Computed values

amorphous HfO2 with 6.7 OH per nm², H2O adsorbed on a full inhibitor layer of 1-octanethiol (bound by OctSH + OH* → C8H17S* + H2O; 4.2 per nm²), 1.19 nm² cell, gas at 10 Pa | transition-state theory on r2SCAN+rVV10 (remark: this method missed its lab check on layers' densities and losses; one patch of a glass that a learned potential made) | log10 θ_mol,eq (fractional, non-reactive) at 250 °C: -1.9